hexagonal boron nitride, +3.6% strain along the [1-100] axis, no transverse cell relaxation / G0W0+BSE / Eb (lowest direct exciton): 0.766 eV / EX (lowest bright state): 5.933 eV / refractive index n at 589 nm with electron-hole interaction: 2.088; vs experiment: unstrained BN (3-coordinated, P63/mmc): refractive index = 1.952 (at 589 nm, mean over crystal directions); unstrained BN (hexagonal, P63/mmc): exciton binding energy = 130 meV, or 0.13 eV